r2SCAN+rVV10 gives the etch step (*O)SiF3 + Cl2(g) → *OCl + SiClF3(g) (Cl2 breaking the last Si-O back bond; once the site has reacted with 2 HF) on α-SiO$_{2}$ (cristobalite) (101) functionalized with 4.9 NH$_{2}$ groups per nm² (1.63 nm² surface cell) (remark: this method missed its lab check on barriers; a lower path may exist; the surface is metastable, as it has a lower form) an activation energy from the adsorbed state of 3.19 eV, a TS energy relative to isolated reactants of 2.65 eV and a ΔE‡_rev (adsorbed products → TS) of 1.49 eV.